GaN, Sb replacing Ga, charge +1, spin 1/2, about C3v symmetry, nucleus: Ga with 4 N at 1.93 to 1.96 Å, 1.96 Å from the atom with the most spin, mean of 3 alike / PBEsol on HSE06 geometries (remark: the isotropic part lacks core polarization) / A_iso(⁶⁹Ga) -5.41 MHz / b(⁶⁹Ga) (axial hf term, A∥ = a + 2b) 1.24 MHz